Simulation summary

Crystal; Case; Method; Remark; Result
Cu_6 cluster on the clean TiC(100) surface; minimum-energy piled-up or vertical arrangement; r2SCAN+rVV10; -; "minimum Cu-Cu interatomic distance in the cluster 2.35 Å; nearest-neighbor distance to a surface C atom 1.91 Å; Q_Bader of the cluster 0.31 e; cluster net spin magnetic moment from Hirshfeld analysis 0.0 μ_B; adhesion energy of the cluster to the support, without cluster relaxation energy (positive = attractive) 9.66 eV"
Cu_5 on clean α-MoO₃(010); minimum-energy piled-up or vertical arrangement; r2SCAN+rVV10; an atom lies within the surface; "minimum Cu-Cu interatomic distance in the cluster 2.33 Å; nearest-neighbor distance to a surface O atom 1.83 Å; Q_Bader of the cluster 2.32 e; cluster net spin magnetic moment from Hirshfeld analysis 0.0 μ_B; adhesion energy of the cluster to the support, without cluster relaxation energy (positive = attractive) 6.28 eV"
Cu_3 on clean α-Al₂O₃(0001); minimum-energy piled-up or vertical arrangement; r2SCAN+rVV10; -; "minimum Cu-Cu interatomic distance in the cluster 2.26 Å; nearest-neighbor distance to a surface O atom 2.06 Å; Q_Bader of the cluster 0.00 e; cluster net spin magnetic moment from Hirshfeld analysis 0.7 μ_B; adhesion energy of the cluster to the support, without cluster relaxation energy (positive = attractive) 3.07 eV"
a 6-atom Cu cluster on bare monoclinic HfO2(-111); lowest heaped or upright form; r2SCAN+rVV10; -; "minimum Cu-Cu interatomic distance in the cluster 2.32 Å; nearest-neighbor distance to a surface O atom 1.94 Å; Q_Bader of the cluster 0.26 e; cluster net spin magnetic moment from Hirshfeld analysis 0.0 μ_B; adhesion energy of the cluster to the support, without cluster relaxation energy (positive = attractive) 5.19 eV"
a 6-atom Cu cluster on Si0.5Ge0.5(100)-(2×1), with one H on each dimer atom; lowest flat-lying form; r2SCAN+rVV10; the flat form isn't level; "minimum Cu-Cu interatomic distance in the cluster 2.28 Å; nearest-neighbor distance to a surface H atom 1.62 Å; Q_Bader of the cluster -0.04 e; cluster net spin magnetic moment from Hirshfeld analysis 0.0 μ_B; adhesion energy of the cluster to the support, without cluster relaxation energy (positive = attractive) 5.96 eV"
Cu_5 on α-cristobalite SiO₂(101) with 4.9 F/nm²; most stable isomer lying flat on the surface; r2SCAN+rVV10; -; "minimum Cu-Cu interatomic distance in the cluster 2.30 Å; nearest-neighbor distance to a surface F atom 2.49 Å; Q_Bader of the cluster 0.14 e; cluster net spin magnetic moment from Hirshfeld analysis 1.0 μ_B; adhesion energy of the cluster to the support, without cluster relaxation energy (positive = attractive) 0.69 eV"
Cu_4 cluster on graphene; minimum-energy piled-up or vertical arrangement; r2SCAN+rVV10; -; "minimum Cu-Cu interatomic distance in the cluster 2.27 Å; nearest-neighbor distance to a surface C atom 2.07 Å; Q_Bader of the cluster 0.25 e; cluster net spin magnetic moment from Hirshfeld analysis 0.0 μ_B; adhesion energy of the cluster to the support, without cluster relaxation energy (positive = attractive) 1.40 eV"
Cu ad-cluster of 4 atoms on Si(110) with full H termination, one H to each top Si atom; most stable isomer lying flat on the surface; r2SCAN+rVV10; -; "minimum Cu-Cu interatomic distance in the cluster 2.24 Å; nearest-neighbor distance to a surface H atom 1.64 Å; cluster net spin magnetic moment from Hirshfeld analysis 0.0 μ_B; adhesion energy of the cluster to the support, without cluster relaxation energy (positive = attractive) 2.80 eV"
3-atom Cu cluster on bare hexagonal La2O3(0001); most stable isomer lying flat on the surface; r2SCAN+rVV10; -; "minimum Cu-Cu interatomic distance in the cluster 2.27 Å; nearest-neighbor distance to a surface O atom 1.87 Å; Q_Bader of the cluster -0.06 e; cluster net spin magnetic moment from Hirshfeld analysis 0.5 μ_B; adhesion energy of the cluster to the support, without cluster relaxation energy (positive = attractive) 3.22 eV"
a 4-atom Cu cluster on bare InP(110); lowest heaped or upright form; r2SCAN+rVV10; an atom lies within the surface; "minimum Cu-Cu interatomic distance in the cluster 2.48 Å; nearest-neighbor distance to a surface P atom 2.28 Å; Q_Bader of the cluster 0.51 e; cluster net spin magnetic moment from Hirshfeld analysis 0.0 μ_B; adhesion energy of the cluster to the support, without cluster relaxation energy (positive = attractive) 9.14 eV"
Cu_6 cluster adsorbed on Al(111); most stable isomer lying flat on the surface; r2SCAN+rVV10; -; "minimum Cu-Cu interatomic distance in the cluster 2.48 Å; nearest-neighbor distance to a surface Al atom 2.38 Å; cluster net spin magnetic moment from Hirshfeld analysis 0.0 μ_B; adhesion energy of the cluster to the support, without cluster relaxation energy (positive = attractive) 10.17 eV"
Cu_5 cluster on the clean ZrN(100) surface; minimum-energy piled-up or vertical arrangement; r2SCAN+rVV10; -; "minimum Cu-Cu interatomic distance in the cluster 2.32 Å; nearest-neighbor distance to a surface N atom 1.99 Å; Q_Bader of the cluster -0.91 e; cluster net spin magnetic moment from Hirshfeld analysis 0.0 μ_B; adhesion energy of the cluster to the support, without cluster relaxation energy (positive = attractive) 7.89 eV"
Cu_3/(2×1)-O/Mo(110) (θ_O = 0.5 ML, O at 3-fold hollow sites); most stable isomer lying flat on the surface; r2SCAN+rVV10; -; "minimum Cu-Cu interatomic distance in the cluster 2.49 Å; nearest-neighbor distance to a surface Mo atom 2.47 Å; Q_Bader of the cluster -0.14 e; cluster net spin magnetic moment from Hirshfeld analysis 0.0 μ_B; adhesion energy of the cluster to the support, without cluster relaxation energy (positive = attractive) 6.69 eV"
a 3-atom Cu cluster on W(110), with half a layer of O in threefold hollows (2×1); lowest flat-lying form; r2SCAN+rVV10; -; "minimum Cu-Cu interatomic distance in the cluster 2.52 Å; nearest-neighbor distance to a surface W atom 2.46 Å; Q_Bader of the cluster -0.18 e; cluster net spin magnetic moment from Hirshfeld analysis 0.0 μ_B; adhesion energy of the cluster to the support, without cluster relaxation energy (positive = attractive) 7.23 eV"
3-atom Cu cluster on TiN(111), with a full layer of O in the places of the next N, and H on one O in three; most stable isomer lying flat on the surface; r2SCAN+rVV10; an idealized termination; "minimum Cu-Cu interatomic distance in the cluster 2.42 Å; nearest-neighbor distance to a surface O atom 2.12 Å; Q_Bader of the cluster 0.80 e; cluster net spin magnetic moment from Hirshfeld analysis 0.0 μ_B; adhesion energy of the cluster to the support, without cluster relaxation energy (positive = attractive) 2.30 eV"
Cu_2 cluster on the clean AlN(101̄0) surface; most stable isomer lying flat on the surface; r2SCAN+rVV10; the flat form isn't level; "minimum Cu-Cu interatomic distance in the cluster 2.25 Å; nearest-neighbor distance to a surface N atom 1.90 Å; Q_Bader of the cluster -0.17 e; cluster net spin magnetic moment from Hirshfeld analysis 0.0 μ_B; adhesion energy of the cluster to the support, without cluster relaxation energy (positive = attractive) 3.57 eV"